First-principles data

dimerized Si(100) (2×1) fully covered by OH/H pairs, one per dimer, with the OH groups in line along one side of the row, N atom (in a molecule with no bond to the surface; bonded to 2 N; accepting an H bond from O) of intact adsorbed benzotriazole, adsorbed at a surface density of 0.85 × 10¹⁴ per cm² by r2SCAN+rVV10 (remark: the surface is metastable, as it has a lower form) → shortest N–N bond 1.30 Å, length of the longest nitrogen–nitrogen bond 1.34 Å, H···A hydrogen-bond length (accepted from O) 2.03 Å, z − z(top heavy atom of the adsorbate-free surface) 1.7 Å
InP, complex formed by antisite P on the In sublattice and C replacing P, charge 0, spin 1/2, about Cs symmetry, nucleus: In with 4 P at 2.56 to 2.58 Å, 2.58 Å from the atom with the most spin by HSE06 (remark: the isotropic part lacks core polarization) → ¹¹⁵In isotropic hyperfine constant 234 MHz, axial component of the ¹¹⁵In hyperfine tensor, (A∥ − a_iso)/2 13.3 MHz
AlAs, complex formed by interstitial H and Te replacing As, charge 0, atom: Al with 1 H at 1.67 Å, 3 As at 2.43 Å and 1 Te at 3.13 Å, 1.7 Å from the defect by r2SCAN ΔSCF (remark: such values missed their lab check, which had only other elements; one k-point can split like atoms by about 0.3 eV) → Al 2p core-level binding energy shift from the defect-free crystal -0.35 eV, initial-state contribution to the Al 2p core-level shift relative to the perfect crystal -0.38 eV, screening contribution to the Al 2p binding-energy shift with respect to the pristine crystal 0.03 eV
GaN(000-1):H, reaction AlCl3(g) + H* → AlCl2* + HCl(g) (exchange with a surface group; the molecule's Cl atom bonds to the surface group's H atom, and the rest of the molecule stays on the surface) at a surface N atom, H coverage of 3/4 monolayer, surface supercell of 1.05 nm² by RPBE//r2SCAN+rVV10 (remark: not checked against measurements) → adsorption energy before reaction (negative if bound) -2.18 eV, energy of reaction between isolated reactants and isolated products 0.09 eV
bare monoclinic-phase HfO2 (-111) substrate, surface Hf atom (bonded to 6 O, and to N of the adsorbate; 0.8 Å below the adsorbate-free surface's top heavy atom; one of 2 alike) beside intact adsorbed Ta(NMe2)5, adsorbed at a surface density of 0.76 × 10¹⁴ per cm² by HSE06 ΔSCF on r2SCAN+rVV10 geometries (remark: its lab check passed, but had no case like this; partly dissociated, with a bond stretched by over 18%; its calibration, in a metal, may not carry over; less sure for a transition metal in a compound) → Hf 4f7/2 core-level binding energy (CLBE, from the surface's pre-adsorption vacuum level, aligned to one measured peak) 21.44 eV
h-BN-like BeO with 16.7% Zn substitution on the cation sublattice, layers constrained to be planar, zero stress, one Be40Zn8O48 special quasirandom structure (SQS) by r2SCAN+rVV10 → average volume per cation 17.19 Å³, c/a 1.832
HfO2:(La,Nb) in the polar Pca2₁ phase, on 6.25% and 6.25% of cation sites respectively, ε = -2% (biaxial), (001) film, Hf28La2Nb2O64 SQS supercell, uniform P reversal, spacer and polar layers trading places by r2SCAN+rVV10 → average volume per cation in the transition-state structure 32.86 Å³, calculated band gap (at the transition state) 3.55 eV
Ni2Si (Pnma, orthorhombic), free-standing 0.76 nm diameter [001] nanowire, Ni20Si10 per period, 30 atoms in total by r2SCAN (remark: not checked against measurements; magnetic here, unlike the bulk, perhaps spuriously) → excess energy with respect to bulk at 0 K 0.799 eV atom⁻¹, effective surface energy γ_eff at 0 K (excess energy per nominal area) 2.29 J/m^2
CH2C(CH2)NH adsorbed on the Al-terminated NiAl(100) surface by rev-vdW-DF2 → q_ads (Bader) -1.71 e, work-function difference between the surface with and without the adsorbate, one adsorbate per 1.0 nm² -0.56 eV, highest harmonic vibrational frequency of the adsorbate 3295 cm^-1
In_Si in NiSi(010) (Ni/Si-terminated, site depth 3.3 Å), lattice constants ordered b < a < c by RPBE on rescaled rev-vdW-DF2 geometries (remark: the same calculation in rev-vdW-DF2 missed its lab check on pure metals) → E_form(In_Si) with respect to InH3(g) − 3/2 H2(g) and solid Si -0.39 eV, E_segr from a like site at 5.0 Å depth to this site (negative if exothermic) -0.15 eV
BP (F-43m, cubic), under (111)[1-10] shear, all other stress components relaxed by r2SCAN → strain energy at 21% shear strain 231.8 meV atom⁻¹, strain energy at 24.5% shear strain 303.3 meV atom⁻¹, strain energy at 28% shear strain 379.4 meV atom⁻¹, strain energy at 31.5% shear strain 456.5 meV atom⁻¹, strain energy at 35% shear strain 534.7 meV atom⁻¹, strain energy at 38.5% shear strain 603.9 meV atom⁻¹
amorphous Ga-Zn oxide (Ga:Zn = 2:1), 24 Zn atoms, defect-free, quenched sample 6 by r2SCAN (remark: not checked against measurements; a learned potential made the glass) → σ of the initial-state Zn 1s CLS over atoms 0.27 eV, minimum minus mean Zn 1s binding energy in the initial-state approximation -0.43 eV, most positive initial-state Zn 1s chemical shift from the average binding energy of these zinc atoms 0.59 eV